First-principles data

[optB88-vdW//rev-vdW-DF2] Hf(NH3)Cp2 adsorbed on Hf/N-terminated HfN(100) (remark: the same calculation in rev-vdW-DF2 missed its lab check; some starts fell apart, so it may be short-lived): reaction energy to form it from solid hafnium and gaseous CH4, NH3 and H2 = 7.96 eV
[DFT-HSE06] interstitial H near the interfaces of Hf0.5Zr0.5O2 over SiO2 on Si(001), 0.6 Å into the amorphous SiO2 from interface 2, the first interface of SiO2 with Hf0.5Zr0.5O2, bonded to 1 O at charge +1, bonded to 1 Hf at charge -1, Fermi level at the VBM of Si, against H2 molecules (remark: one site in one model; its depth differs with its charge; not checked against measurements): formation energy of the defect with charge q = -1 = 0.69 eV
[r2SCAN+rVV10//rev-vdW-DF2] HCO adsorbed on Rh(211) precovered with 5.6 Cl per nm², 1.07 nm² cell (remark: the same calculation in rev-vdW-DF2 missed its lab check on clean surfaces; the slab's lower magnetic state isn't used): energy of formation from CH4(g), H2O(g) and H2(g) = 1.74 eV, ΔΔE_ads vs. clean surface (positive = weaker binding) = 0.78 eV
[r2SCAN+rVV10//rev-vdW-DF2] adsorbed C2H5 on the Al-terminated ZrAl3(110) slab in the D0₂₃ structure (remark: the same calculation in rev-vdW-DF2 missed its lab check): E_form using CH4 gas and H2 gas as references = 1.09 eV
[DFT-HSE06] extra N atom at an interstitial site near the amorphous Al2O3/amorphous InGaZnO4 interface, 1.1 Å into the amorphous InGaZnO4 from interface 1, bonded to 1 Ga + 2 O at charge +3, bonded to 1 Al + 1 Ga + 1 O + 1 Zn at charge -1, Fermi level at the VBM of amorphous InGaZnO4, against N2 molecules (remark: one site in one model; a lower electronic state wasn't relaxed; not checked against measurements): formation energy of the defect with charge q = +1 = 0.66 eV
[rev-vdW-DF2] BH2(ads) on O-precovered Ru(0001) with an O areal density of 11.8 × 10^14 cm⁻², 1.02 nm² cell (remark: this method missed its lab check on clean surfaces): E_form using BH3 gas and H2 gas as references = -1.38 eV, ΔΔE_ads vs. clean surface (positive = weaker binding) = 0.92 eV
[HISS] Si vacancy near the SiO2/4H-SiC(1-100) interface, 1.1 Å into the 4H-SiC from interface 2, at a site bonded to 3 C + 1 O, Fermi level at the VBM of 4H-SiC, against Si (remark: one site in one model; the defect moves or rebonds away from this site; not checked against measurements): formation energy of the defect with charge q = +2 = 4.61 eV, formation energy of the defect with charge q = +1 = 6.16 eV, formation energy of the defect with charge q = 0 = 8.25 eV
[rev-vdW-DF2] SiH2CH3 adsorbed on Si-terminated tetragonal MoSi2(112) precovered with 1.8 C6H6 per nm², 1.65 nm² cell (remark: this method missed its lab check on clean surfaces): energy of formation from CH4(g), SiH4(g) and H2(g) = -0.46 eV
[DFT-HSE06] interstitial O near the interface of amorphous HfO2 on amorphous Al2O3, 1.7 Å into the amorphous Al2O3 from interface 1, bonded to 2 Al + 1 Hf at charge +2, bonded to 3 Al at charge -2, Fermi level at the VBM of amorphous HfO2, against O2 molecules (remark: one site in one model; includes a wider rearrangement of the stack; its depth differs with its charge; not checked against measurements): formation energy of the defect with charge q = -2 = 5.06 eV
[DFT-r2SCAN] In vacancy near the Al2O3/InP(001) interface with In termination, 0.2 Å into the InP from interface 1, the upper cation-terminated (001) face of InP against Al2O3, at a site bonded to 3 O + 2 P, Fermi level at the VBM of InP, against tetragonal In (remark: one site in one model; includes a wider rearrangement of the stack; not converged with the cell's size; not checked against measurements): formation energy of the defect with charge q = -1 = 5.54 eV
[DFT-r2SCAN] O-vacancy defect near the interface between GeO2 and Ge(110), 5.2 Å into the amorphous GeO2 from interface 1, at a site bonded to 2 Ge, Fermi level at the VBM of Ge, against O2 molecules (remark: one site in one model; not checked against measurements): formation energy of the defect with charge q = +2 = 5.69 eV, formation energy of the defect with charge q = +1 = 5.12 eV, formation energy of the defect with charge q = 0 = 3.28 eV
[r2SCAN+rVV10] near-interfacial H_i defect in the a-HfO2/single-layer WSe2 heterostructure, 4.0 Å into the amorphous HfO2 from interface 1, bonded to 1 O at charge +1, bonded to 2 Hf at charge -1, Fermi level at the VBM of monolayer WSe2, against H2 molecules (remark: one site in one model; not checked against measurements): formation energy of the defect with charge q = +1 = -0.34 eV, formation energy of the defect with charge q = -1 = 1.33 eV
[DFT-HSE06] Fe_In point defect close to the interface of amorphous HfO2 on amorphous In3GaZn2O8, 0.7 Å into the amorphous In3GaZn2O8 from interface 2, at a site bonded to 6 O, Fermi level at the VBM of amorphous In3GaZn2O8, against bcc Fe and tetragonal In (remark: one site in one model; includes a wider rearrangement of the stack; not converged with the cell's size; a hybrid's energy for a metal is a doubtful reference; not checked against measurements): formation energy of the defect with charge q = +2 = -1.18 eV
[rev-vdW-DF2] CCHCHC* on Al/Ru-terminated RuAl(110) (remark: this method missed its lab check): E_form using CH4 gas and H2 gas as references = 4.22 eV
[rev-vdW-DF2] CH3CH(CH2)NCCH3* on Co/Si-terminated CoSi2(110) (remark: this method missed its lab check): energy of formation from CH4(g), NH3(g) and H2(g) = 3.53 eV
[RPBE//rev-vdW-DF2] Mo(PhMe) adsorbed on Mo(110) precovered with 9.1 O per nm², 1.75 nm² cell (remark: the same calculation in rev-vdW-DF2 missed its lab check on clean surfaces): energy of formation from Mo(s), CH4(g) and H2(g) = 8.22 eV